Simulation summary

According to DFT-r2SCAN, ZrSc$_{2}$Ca$_{3}$As$_{6}$ (C2/m) has a heat of formation of -1.36 eV per atom. According to DFT-r2SCAN, Pt$_{2}$Ni$_{2}$V (C2/m) has a heat of formation of -0.33 eV per atom. According to DFT-r2SCAN, RuIr3Cu2B3 (Amm2) has a heat of formation of -0.21 eV per atom. At the DFT-r2SCAN level, Pt$_{2}$BaAs$_{2}$ (P2$_{1}$/m) shows a heat of formation of -0.85 eV per atom. According to r2SCAN+rVV10, NpScRb$_{2}$Te$_{4}$ (P2/m) has a heat of formation of -1.44 eV per atom. At the DFT-r2SCAN level, Ir$_{2}$CoMo (Ama2) shows a heat of formation of -0.22 eV per atom. At the r2SCAN+U level, NpFeK$_{2}$O$_{6}$ (Fm$\bar{3}$m) shows a heat of formation of -2.35 eV per atom. According to DFT-r2SCAN, CuCsH$_{2}$F$_{8}$ (C2/m) has a heat of formation of -1.62 eV per atom. At the DFT-r2SCAN level, Mn$_{2}$Sr$_{3}$N$_{4}$ (Pnna) shows a heat of formation of -0.84 eV per atom. According to DFT-r2SCAN, Na3Mg2F7 (I4/mmm) has a heat of formation of -3.37 eV per atom. According to r2SCAN+U, Mg2MnWO6 (R3, #146) has a heat of formation of -2.56 eV per atom. According to DFT-r2SCAN, IrSe$_{2}$F (C2/m) has a heat of formation of -0.80 eV per atom.